[LAK on r2SCAN geometries] amorphous Ga-Zn-O with Ga:Zn = 1:5, O atom (bonded to 2 Ga and 1 Zn; 3.09 Å from the defect) at interstitial H (charge +1; as a hydroxyl; nearest metals Ga at 2.5 Å, Zn at 2.6 Å, Zn at 2.9 Å, Zn at 2.9 Å and Zn at 3.0 Å) (remark: such values missed their lab check; a learned potential made the glass): quadrupole coupling C_Q of ¹⁷O = 4.24 MHz
[DFT (r2SCAN)] amorphous Ga-Zn oxide (Ga:Zn = 1:1), O atom (bonded to 3 Ga; 2.49 Å from the defect) at an O vacancy with one H 2.4 Å away (charge -1; as H on metal; the missing O was bonded to 1 Ga and 2 Zn; the metals nearest to the vacant site are Ga at 1.4 Å, Zn at 1.6 Å, Zn at 1.7 Å, Ga at 3.3 Å and Ga at 3.4 Å) (remark: such values missed their lab check; a learned potential made the glass; metals trap two of the electrons): quadrupole coupling C_Q of ¹⁷O = 5.50 MHz, field-gradient asymmetry η = 0.16
[LAK on r2SCAN geometries] In-Ga-Zn oxide (amorphous, 1:2:1 metal atomic ratio), O atom (bonded to 2 Ga and 1 Zn; 3.76 Å from the defect) at interstitial H (charge -1; as a hydroxyl; nearest metals Ga at 2.4 Å, Zn at 2.6 Å, In at 3.0 Å, Ga at 3.1 Å and Ga at 3.5 Å) (remark: such values missed their lab check; a learned potential made the glass; it may ionize in a larger cell; metals trap two of the electrons, and in HSE06 such forms are almost never as stable as charge +1): quadrupole coupling C_Q of ¹⁷O = 5.02 MHz
[DFT (r2SCAN)] In-Ga-Zn oxide (amorphous, 2:3:1 metal atomic ratio), O atom (bonded to 3 In; 3.32 Å from the defect) at interstitial H (charge -1; as H on metal; nearest metals In at 1.9 Å, In at 1.9 Å, In at 2.8 Å, Ga at 3.0 Å and Ga at 3.1 Å) (remark: such values missed their lab check; a learned potential made the glass; usually not the lowest form at this charge; includes a lasting rearrangement of the glass): quadrupole coupling C_Q of ¹⁷O = 5.00 MHz, field-gradient asymmetry η = 0.41
[HSE06 on r2SCAN geometries] InGaZnO₄ (amorphous), O atom (bonded to 2 In and 1 Ga; 3.94 Å from the defect) at an O vacancy holding one H (charge -1; as H on metal; the missing O was bonded to 3 In and 1 Zn; nearest metals In at 1.7 Å, Zn at 1.7 Å, In at 2.1 Å, In at 2.5 Å and Ga at 3.6 Å) (remark: such values missed their lab check; a learned potential made the glass; it may ionize in a larger cell; metals trap two of the electrons, and in HSE06 such forms are almost never as stable as charge +1): quadrupole coupling C_Q of ¹⁷O = 5.63 MHz
[LAK on r2SCAN geometries] amorphous In-Zn-O with In:Zn = 1:3, O atom (bonded to 2 In and 2 Zn; 1.93 Å from the defect) at an O vacancy (charge +2; the missing O was bonded to 3 In and 1 Zn; nearest metals In at 2.0 Å, Zn at 2.3 Å, In at 2.4 Å, In at 2.7 Å and In at 3.5 Å) (remark: such values missed their lab check; a learned potential made the glass; includes a lasting rearrangement of the glass): quadrupole coupling C_Q of ¹⁷O = -1.98 MHz
[DFT (r2SCAN)] amorphous In-Ga-O with In:Ga = 2:1, O atom (bonded to 1 In and 2 Ga; 2.58 Å from the defect) at interstitial H (charge -1; as H on metal; nearest metals In at 1.7 Å, Ga at 2.6 Å, In at 2.8 Å, In at 3.0 Å and In at 3.4 Å) (remark: such values missed their lab check; a learned potential made the glass; usually not the lowest form at this charge; includes a lasting rearrangement of the glass): quadrupole coupling C_Q of ¹⁷O = 5.69 MHz, field-gradient asymmetry η = 0.54
[DFT (r2SCAN)] amorphous In-Ga-O with In:Ga = 3:1, O atom (bonded to 4 In at 2.10 to 2.46 Å), melt-quench model no. 5, without defects (remark: such values missed their lab check; a learned potential made the glass): quadrupole coupling C_Q of ¹⁷O = -2.13 MHz, field-gradient asymmetry η = 0.58